First-principles data

Within DFT-PBE, rhombohedral Sc3GaO6 in #148 (6 GPa) is found to have a lowest q = 0 optical phonon frequency ν_opt (minus sign if imaginary) of 171.6 1/cm, a one-third of the trace of the high-frequency dielectric tensor of 4.519, a polarization-averaged long-wavelength refractive index of 2.126 and a Δn (ne − no) of -0.116.

Within MACE-MPA-0 (machine-learned potential), orthorhombic NbBiSe4 in #65 is found to have a lowest q = 0 optical phonon frequency ν_opt (minus sign if imaginary) of -77.15 1/cm.

Within DFT-PBE, hexagonal KI in #194 (3 GPa) is found to have a lowest q = 0 optical phonon frequency ν_opt (minus sign if imaginary) of 63.10 1/cm and a one-third of the trace of the high-frequency dielectric tensor of 3.093. Measurements on KI (phase not stated) at ambient pressure find an electronic permittivity of 2.62 (4 K).

tetragonal ordered Cd0.5Zn0.5O in #115 (uniaxial strain ε = -1.5% along [100]) was studied in PET-MAD-S 1.6 (machine-learned potential), where its lowest q = 0 optical phonon frequency ν_opt (minus sign if imaginary) equals 97.48 1/cm.

Within MACE-MPA-0 (machine-learned potential), tetragonal Hf2CaBaO6 in #123 is found to have a lowest q = 0 optical phonon frequency ν_opt (minus sign if imaginary) of -133.3 1/cm.

trigonal ordered Ge0.875Si0.125 in #156 was studied in PET-OMAD-S (machine-learned potential), where its lowest q = 0 optical phonon frequency ν_opt (minus sign if imaginary) equals 50.14 1/cm.

Within PBE+D3(BJ), trigonal HfSSe in #156 (1 GPa) is found to have a lowest q = 0 optical phonon frequency ν_opt (minus sign if imaginary) of 111.0 1/cm.

A two-dimensional (2D) nanosheet of ordered W0.5Mo0.5S2 (in-plane strain: -1%, biaxial) was studied in PET-OMAD-S (machine-learned potential), where its lowest q = 0 optical phonon frequency ν_opt (minus sign if imaginary) equals 141.5 1/cm.